First-principles data

According to GGA-PBEsol, a two-dimensional crystal of tungsten telluride (-0.8% in-plane uniaxial strain perpendicular to the shortest lattice vector) has an energy relative to the unstrained cell of 0.773 meV/atom and a uniaxial stress, positive in tension of -0.795 N/m.
At the Stillinger-Weber (force field) level, zinc blende cadmium(II) telluride (space group F-43m, #216) (under uniaxial strain of +3.6% in the [001] direction) shows an energy relative to the unstrained cell of 4.457 meV/atom and a uniaxial stress, positive in tension of 1.171 GPa.
According to MACE-MPA-0 (machine-learned potential), monoclinic HgZnSeTe (space group P2, #3) (biaxial ε∥ = -1.5%, (001) plane) has an energy relative to the unstrained cell of 1.923 meV/atom and a mean in-plane stress, positive in tension of -0.773 GPa.
At the MACE-MPA-0 (machine-learned potential) level, tetragonal strontium titanium tin oxide Sr2TiSnO6 (space group P4mm, #99) (biaxial ε∥ = +1.5%, (001) plane) shows an energy relative to the unstrained cell of 5.389 meV/atom and a mean in-plane stress, positive in tension of 4.250 GPa.
According to GFN1-xTB (tight binding), trigonal ordered Si0.5Ge0.5 (space group P-3m1, #164) (biaxial ε∥ = +2.4%, (0001) plane) has an energy relative to the unstrained cell of 12.86 meV/atom and a mean in-plane stress, positive in tension of 3.545 GPa.
At the MACE-MPA-0 (machine-learned potential) level, TlTaO4 (space group Cmc21) (+1.6% biaxial strain in the (001) plane, other dimensions held) shows an energy relative to the unstrained cell of 6.279 meV/atom and a mean in-plane stress, positive in tension of 4.258 GPa.
According to PET-MAD-S 1.6+D3(BJ) (machine-learned potential), tetragonal Ag6Cr2O8BrCl (space group P4mm, #99) (under uniaxial strain of -3% in the [100] direction, other dimensions fixed) has an energy relative to the unstrained cell of 4.476 meV/atom and a uniaxial stress, positive in tension of -3.153 GPa.
At the SevenNet-l3i5 (machine-learned potential) level, TiTaSi4 (space group F222) (-4.5% biaxial strain in the (001) plane, other dimensions held) shows an energy relative to the unstrained cell of 67.25 meV/atom and a mean in-plane stress, positive in tension of -18.59 GPa.
At the GFN1-xTB (tight binding) level, monoclinic ordered Sn0.2Ge0.1Si0.7 (space group Cm, #8) (biaxial ε∥ = -2%, (010) plane) shows an energy relative to the unstrained cell of 8.816 meV/atom and a mean in-plane stress, positive in tension of -2.944 GPa.
At the GFN1-xTB (tight binding) level, CoNi4Si10 (space group I4/m) (+2% biaxial strain in the (001) plane) shows an energy relative to the unstrained cell of 1.436 meV/atom and a mean in-plane stress, positive in tension of 1.002 GPa.
At the GGA-PBE level, tetragonal tungstic oxide (space group P-42_1m, #113) (biaxial ε∥ = -1.5%, (001) plane) shows an energy relative to the unstrained cell of 4.605 meV/atom and a mean in-plane stress, positive in tension of -3.622 GPa.
At the MEAM (force field) level, monoclinic NiCu4 intermetallic (space group C2/m, #12) (biaxial ε∥ = +1%, (100) plane) shows an energy relative to the unstrained cell of 1.710 meV/atom and a mean in-plane stress, positive in tension of 2.342 GPa.